Computed values

Compound, Space group, Case, Theory, Remark, Result, experiment
ordered Sr1.25Ca0.75Si, Pm, "Sn incorporated on the Si sublattice (site 4 of 4), 1 in 8", HSE06 hybrid DFT, -, theoretical widest gap in the density of states around E_F 0.803 eV; theoretical E_gap (HOMO-LUMO) 0.803 eV, -
Rh, Fm-3m, "neutral Rh vacancy, 27-atom cell, from the pure elements", r2SCAN meta-GGA, -, formation energy E_f 2.15 eV, Rh (Fm-3m): vacancy formation energy 1.71 eV
InGaPAs, Pmm2, "(010) surface, 10.2 Å film", HSE06 hybrid DFT, -, electron affinity χ 3.94 eV, -
PdSi2, Pnnm, -, HSE06 hybrid DFT, "doubtful: the k-mesh, or the interpolation on it, may be too coarse", DOS near E_F (about ±0.4 eV) 0.253 states/eV per atom, -
Cs2CoS2F, P-3m1, "neutral Co-on-S antisite, 24-atom cell", BLYP, -, theoretical E_gap (HOMO-LUMO) 0.053 eV, -
rutile-type iridium dioxide, -, "Ti incorporated on the Ir sublattice, 1 in 8", DFT (PBEsol), -, energy of substitution -6.30 eV, -
Cs2FeF6, P-3m1, "(11-20) surface, 9.1 Å film", DFT (PBEsol), -, E_vac − E_VBM 5.69 eV, -
(10-10) Zr2V3Ru surface, P63/mmc, 13.6 Å film, r2SCAN meta-GGA, -, DOS near E_F (about ±0.2 eV) 0.979 states/eV per atom, -
HfPt2S3Se3, Cm, "two-dimensional crystal, 2 layers", vdW-DF-C09, doubtful, electron affinity χ 5.12 eV, -
KNa2BO3, Pmmn, "Ag substituting for Na, 1 in 8", HSE06 hybrid DFT, doubtful: it includes the strain energy of another functional's geometry, energy of substitution 2.79 eV, -
(10-10) In3Sb2 surface, P-3m1, 17.0 Å film, r2SCAN meta-GGA, -, DOS near E_F (about ±0.2 eV) 0.204 states/eV per atom, -
MgAg3, -, "(0001) film, about 7 Å thick", HSE06 hybrid DFT, -, electron work function 4.24 eV, -
Hf2TlC MAX phase, -, -, vdW-DF2, -, DOS near E_F (about ±0.2 eV) 0.275 states/eV per atom, -
BiVO4, Pbcn, "(010) surface, 17.8 Å film", HSE06 hybrid DFT, -, theoretical band gap 3.98 eV, -
(110) Ti3WNi2 surface, P4/mmm, 4.4 Å film, EAM (force field), -, surface energy per unit area 1.72 J m⁻², -
LaTa2Ir2, I4/mmm, -, DFT (PBEsol), -, DOS near E_F (about ±0.4 eV) 0.616 states/eV per atom; G_VRH 58.40 GPa; E_Hill 157.0 GPa; single-crystal elastic constant C11 264.1 GPa; single-crystal elastic constant C12 135.3 GPa; single-crystal elastic constant C13 125.5 GPa, -